Calculated properties

When Cd₂Zn₄SeTe₅ [P3m1] is calculated with PBEsol, the formation energy is -0.40 eV per atom.
When LaOs₂Al₂B [P4/mmm] is calculated with MACE-MPA-0 (machine-learned potential), the formation energy is -0.55 eV per atom.
We ran HSE06 on YMnIr₂Al [I-4m2] (remark: not the ground state) and found that its formation energy is -0.74 eV per atom.
We ran LDA+SOC on CaAs₂S₄ [R-3m] (remark: doubtful: it includes the strain energy of another functional's geometry) and found that its formation energy is -0.75 eV per atom.
We ran HSE06 on ZrMoNbN₃ [P3m1] and found that its formation energy is -0.94 eV per atom.
We ran MACE-MPA-0 (machine-learned potential) on Sc2Ga2AlN5 [R3m] and found that its formation energy is -1.02 eV per atom.
We ran LDA on Sn₅MgS₄Te₂ [P3m1] (remark: doubtful: it includes the strain energy of another functional's geometry) and found that its formation energy is -0.37 eV per atom.
When Rb2ZnSe2 [Ibam] is calculated with AM05, the formation energy is -1.00 eV per atom.
When Y₂Ni₆B [Fm-3m] is calculated with optB86b-vdW (remark: doubtful: it includes the strain energy of another functional's geometry), the formation energy is -0.43 eV per atom.
When antiperovskite Mg₃NBi is calculated with r²SCAN, the formation energy is -0.66 eV per atom.
We ran r2SCAN+rVV10 on Ag₂PbGeCl₆ [R3] and found that its formation energy is -0.94 eV per atom.
We ran HSE06 on Mg₃STe₂ [Imm2] and found that its formation energy is -1.19 eV per atom.
We ran HSE06 on YAg2In4 [P4/mmm] and found that its formation energy is -0.28 eV per atom.
We ran r²SCAN on antiferroelectric sodium cyanide and found that its formation energy is -0.35 eV per atom. When NaCN (B1, Fm-3m) is measured, the formation enthalpy is -90.7 kJ/mol, or -0.313 eV/atom (298 K).
When Mg2CdPd3Zn2 [Immm] is calculated with PBEsol, the formation energy is -0.51 eV per atom.
When Ga₃Al₂P₂As₃ [R3m] is calculated with MACE-MPA-0 (machine-learned potential), the formation energy is -0.44 eV per atom.